DFT results

When the (100) surface plane of CsS2SeTi (P-1, #2) (10.8 Å film) is calculated with hybrid DFT (HSE06), the ⟨d_NN⟩ is 2.524 angstrom, the slab thickness between the outermost nuclei is 9.032 angstrom and the smallest interatomic separation is 2.145 angstrom.

We ran hybrid DFT (HSE06) on the (11-20) surface of SrTiF6 (R-3m) (10.7 Å film) and found that its computed lowest direct band-gap energy E_dir is 6.518 eV.